Pb2SSe (P4mm), chlorine-on-sulfur substitution, substitution level 1/8 | MS-PBEl (remark: doubtful: it includes the strain energy of another functional's geometry) | substitution energy -0.5 eV
Ga7AlSb8 (Pmm2), neutral aluminum-on-gallium antisite (site 2 of 5), 32 atoms/cell | r²SCAN | calculated widest gap near the Fermi level 0.564 eV | calculated gap between filled and empty levels 0.564 eV
RbSrSb (P4/nmm), silicon-on-antimony substitution, substitution level 1/8 | r²SCAN | net spin moment of the cell 0.999 μB | largest spin moment on one atom 0.180 μB
Ag3AsS4 (Pmn21), (100) surface, 3.9 Å film | r²SCAN+D3(BJ)-ATM | ionization potential 5.6 eV
BaPd2PSb (Fmmm), As substituting for P, 1 in 6 | r²SCAN+SOC | density of states within about 0.4 eV of the Fermi level 0.401 states/eV per atom
Ru2RhCoAl4 (R3m), copper-on-ruthenium substitution (8-fold site), substitution level 1/8 | r²SCAN | lattice constant a 4.165 Å | lattice constant c 20.43 Å | mean distance from the doped site to its 8 nearest neighbours 2.608 Å | change in volume per atom -0.027 %
Nb14MoIn (P4/mmm) | r²SCAN-L | density of states within about 0.4 eV of the Fermi level 1.104 states/eV per atom
Pd4NiIn5 (P4/mmm) | GGA-PBEsol | energy of formation -0.4 eV per atom
NbCr4Ga (F-43m), silicon-on-gallium substitution, substitution level 1/4 | r²SCAN+rVV10 | density of states within about 0.4 eV of the Fermi level 0.545 states/eV per atom
diarsenic tritelluride (As2Te3), two-dimensional crystal | rMS-RPBEl | ionization potential 4.8 eV
CuNi2TeO6 (R3), lithium-on-copper substitution, substitution level 1/4 | SOGGA11 | density of states within about 0.4 eV of the Fermi level 0.595 states/eV per atom | spin polarisation near the Fermi level -9.14 % | net spin moment of the cell 2.076 μB | largest spin moment on one atom 1.436 μB
BeCd2SeTe2 (Imm2), (100) facet, slab thickness = 8.4 Å | r²SCAN | surface energy 0.2 J/m²